ordered Hf0.25Zr0.5Ti0.25O2 in I-4 / r²SCAN / lattice constant a: 5.027 Å / lattice constant c: 10.44 Å
TeSe5 in P1, phosphorus-for-selenium substitution (P_Se) (site 3 of 5), site fraction 1/25 / GGA-PBEsol / lattice constant a: 4.125 Å / lattice constant b: 6.543 Å / lattice constant c: 6.617 Å / change in volume per atom: -1.812 %
As2Sb2Se3Te3 in Cm / PBE+D3(BJ) / lattice constant a: 6.971 Å / lattice constant b: 4.027 Å / lattice constant c: 19.07 Å
NbWS2Se2 in P-6m2 / r2SCAN+D3(BJ) / lattice constant a: 3.316 Å / lattice constant c: 12.54 Å
NbWMo2S8 in P1 / r2SCAN+D3(BJ) / lattice constant a: 3.222 Å / lattice constant b: 7.090 Å / lattice constant c: 9.580 Å
GeSi13 in R3m / GGA-PBE / lattice constant a: 3.885 Å / lattice constant c: 66.60 Å
AlBN2 in P3m1, Sc substituting for Al (site 1 of 2), under -2% of biaxial strain in the (0001) plane (on the ordered crystal's own axes), 1 in 8 / GGA-PBEsol / lattice constant a: 2.785 Å / lattice constant c: 9.556 Å / mean distance from the doped site to its 4 nearest neighbours: 1.947 Å / change in volume per atom: 1.548 %
InGaAlAs3, (11-20) film, about 8 Å thick (on the ordered crystal's own axes) / LDA / lattice constant a: 7.050 Å / lattice constant b: 9.999 Å / mean distance to the nearest neighbour: 2.451 Å / height between the outermost atoms: 7.028 Å